Computed values

With HISS, we obtain for vacant O site near the boundary between non-crystalline Al2O3 and non-crystalline In3GaZn2O8 (4.2 Å into the amorphous Al2O3 from interface 2, at a site bonded to 3 Al) (remark: one site in one model; shallow levels aren't counted; a lower structure may be missing) an equilibrium charge state over the entire bandgap of amorphous In3GaZn2O8 of 2 e.

With HISS, we obtain for an O vacancy near the interface of amorphous HfO2 on amorphous In3GaZn2O8 (0.1 Å into the amorphous HfO2 from interface 2, at a site bonded to 2 Hf + 1 Zn) (remark: one site in one model; shallow levels aren't counted; a nearby site is lower; a lower state of another sort isn't counted; a lower structure may be missing) an equilibrium charge state over the entire bandgap of amorphous In3GaZn2O8 of 2 e.